DFT results

Within HSE06 hybrid DFT, orthorhombic GaAl3Pd2Pt2Zr4 (Imm2, No. 44) is found to have a theoretical VBM–CBM gap of 0.00 eV.
monoclinic Nb4Ta2CN5 (C2/m, No. 12) was studied in PET-OMAD-S (machine-learned potential), where its minimum optical phonon frequency ω_min at the Γ point (imaginary modes negative) equals 142.9 cm⁻¹.
rhombohedral Al4Ni2CoIr (R-3m, No. 166) was studied in DFT (PBEsol), where its DOS within ~0.4 eV of EF equals 0.543 states/eV per atom, its DOS spin polarization near EF equals -6.52 % and its max. atomic spin moment ms equals 0.370 μB.
Within r2SCAN meta-GGA, Bi substituting for Se in a sheet of SnSe2 (1 in 24) is found to have a substitutional energy of 2.07 eV.
Within HSE06 hybrid DFT, ScBiO3 (Pnma) is found to have a theoretical minimum direct band gap of 4.097 eV.
An Ag-for-Pd substitution (AgPd) (4-fold site) in orthorhombic BiPd7As2 (Fmmm, No. 69) (1 of 21 replaced) was studied in PET-OMAD-S (machine-learned potential) (remark: doubtful), where its substitutional energy equals 1.02 eV.
Within r2SCAN meta-GGA, the cubic Mn3Ge (311) surface (Pm-3m, No. 221) (d_slab = 6.5 Å) (remark: doubtful) is found to have a surface energy of 1.47 J m⁻².
The (11-20) surface of Hf3N4 (R-3m) (8.5 Å film) was studied in HSE06 hybrid DFT, where its theoretical minimum direct band gap equals 1.704 eV. In experiments on bulk Hf3N4 (cubic (c-Hf3N4), I-43d), the band gap is 1.8 eV.
Within r2SCAN meta-GGA, a Ge-for-P substitution (GeP) in tetragonal Al3N2P (I-4m2, No. 119) (1 of 9 replaced) is found to have a length of lattice vector a of 3.355 angstrom, a length of lattice vector c of 14.10 angstrom, a mean dopant–neighbour distance over the 4 closest atoms of 2.327 angstrom and a ΔV/V (per-atom volumes) of 0.379 %.
Within r2SCAN meta-GGA, a neutral vacancy on the Y sublattice (VY) in tetragonal ZnYSbO (P4/nmm, No. 129) (32 atoms/cell) is found to have an average outward breathing displacement of the defect's nearest neighbours of 0.221 angstrom and a max. displacement of host atoms of 0.221 angstrom.
A neutral vacancy on the Pd sublattice (VPd) (site 3 of 3) in tetragonal Pd4La2GeAs3 (P-4m2, No. 115) (relative to the pure elements, supercell of 30 atoms) was studied in N12 (remark: doubtful: it includes the strain energy of another functional's geometry), where its formation enthalpy equals 1.72 eV.
Within r2SCAN meta-GGA, As substituting for Si (next to 4 Ge, 5 Si, 3 Ta and 2 Ti) in Ti2Ta2Ge3Si5 (C2) (1 in 10) is found to have a DOS within ~0.4 eV of EF of 0.326 states/eV per atom.
the tetragonal PdY2Ge2 (100) surface (P4/mbm, No. 127) (d_slab = 13.5 Å) was studied in r²SCAN+SOC, where its surface energy equals 1.28 J m⁻².
Within DFT (PBEsol), the hexagonal Sn3NiPd2La3 (10-10) surface (P-62m, No. 189) (d_slab = 6.6 Å) is found to have a surface energy of 1.21 J m⁻².
A Fe-for-Ni substitution (FeNi) (15-fold site) in orthorhombic Ni5B3 (Fmmm, No. 69) (1 of 20 replaced) was studied in HSE06 hybrid DFT, where its DOS within ~0.4 eV of EF equals 0.309 states/eV per atom, its DOS spin polarization near EF equals -2.33 %, its total spin moment ms of the cell equals 2.849 μB and its max. atomic spin moment ms equals 2.801 μB.
the rhombohedral ZrScN2 (11-20) surface (R-3m, No. 166) (d_slab = 11.2 Å) was studied in HISS, where its work function equals 2.32 eV.